DFT results

rev-vdW-DF2 predicts that COOH adsorbed on Mo(321) precovered with 2.4 (Cp) per nm² (1.67 nm² cell) (remark: this method missed its lab check on clean surfaces; the layer has a lower arrangement that the search missed; the clean surface's cell may differ in width) has a change in adsorption energy from the clean surface (positive if weaker) of 0.33 eV.